Calculated properties

r2SCAN+U gives Cr<sub>5</sub>KO<sub>8</sub> [C2/m, no. 12] a splitting between the top valence band and the next same-spin band of 0.03 eV.
DFT (r2SCAN) predicts that HgRuS<sub>2</sub>O<sub>8</sub> [P-1, no. 2] has a splitting between the top valence band and the next same-spin band of 0.04 eV.
r2SCAN+U predicts that CrScBi<sub>2</sub>O<sub>6</sub> [P2<sub>1</sub>/c, no. 14] has a splitting between the top valence band and the next same-spin band of 0.15 eV.
r2SCAN+rVV10 gives Rb2AgCmBr6 [Fm-3m] a splitting between the top valence band and the next same-spin band of 0.00 eV.
r2SCAN+rVV10 predicts that NpNaRbCl<sub>6</sub> [P-31c, no. 163] has a splitting between the top valence band and the next same-spin band of 0.00 eV and an energy separation between the spin-up and spin-down valence-band maxima of 1.21 eV.
r2SCAN+U predicts that Na3CoCr3O8 [No. 166] has a splitting between the top valence band and the next same-spin band of 0.05 eV.
r2SCAN+U predicts that ErMn2O5 [Pbam] has a splitting between the top valence band and the next same-spin band of 0.00 eV.
DFT (r2SCAN) gives AgCaF<sub>4</sub> [I4<sub>1</sub>/a, no. 88] a splitting between the top valence band and the next same-spin band of 0.56 eV.
r2SCAN+rVV10 predicts that MnFr<sub>2</sub>S<sub>2</sub> [Ibam, no. 72] has a splitting between the top valence band and the next same-spin band of 0.00 eV.
r2SCAN+rVV10 gives Cs2NbBr5Cl [I4mm] a splitting between the top valence band and the next same-spin band of 1.55 eV.
r2SCAN+U+rVV10 gives CdCl2-type nickel diiodide a splitting between the top valence band and the next same-spin band of 0.00 eV.
r2SCAN+U gives ZnCoSnF6 [P312] a splitting between the top valence band and the next same-spin band of 0.15 eV.
r2SCAN+rVV10 predicts that PaPb<sub>3</sub>Na<sub>2</sub>Se<sub>6</sub> [C2/m, no. 12] has a splitting between the top valence band and the next same-spin band of 1.11 eV and an energy separation between the spin-up and spin-down valence-band maxima of 1.02 eV.
DFT (r2SCAN) gives RaFeN3 [Cmcm] a splitting between the top valence band and the next same-spin band of 0.49 eV.
DFT (r2SCAN) gives BiCmO2Cl2 [P4mm] a splitting between the top valence band and the next same-spin band of 0.00 eV.
DFT (r2SCAN) gives wurtzstannite MnCu<sub>2</sub>GeS<sub>4</sub> a splitting between the top valence band and the next same-spin band of 0.00 eV.